Crystal & Symmetry & System & Theory & Result \\
\hline
tetragonal Fe6SnGe & P4/mmm, No. 123 & fixed Fe6GaGe cell & DFT (r2SCAN) & mean nearest-neighbor separation 2.539 angstrom; mean Sn-site bond distance (CN = 12) 2.618 angstrom \\
CoTe & P63/mmc & on the lattice of CrTe & DFT (r2SCAN) & mean nearest-neighbor separation 2.875 angstrom; mean Co-site bond distance (CN = 8) 2.962 angstrom \\
rhombohedral Hg2SeTe & R3m, No. 160 & (11-20) biaxial strain, ε∥ = +4.5%, ε⊥ = 0 & DFT (r2SCAN) & mean nearest-neighbor separation 2.806 angstrom; d_min(Se–first shell) 2.746 angstrom; d_max from Se to its first coordination shell 2.865 angstrom \\
tetragonal K2PBr5 & I4mm, No. 107 & fixed K2PCl5 cell & DFT (r2SCAN) & mean nearest-neighbor separation 2.657 angstrom; avg. 1NN shell distance (Br site) 2.476 angstrom \\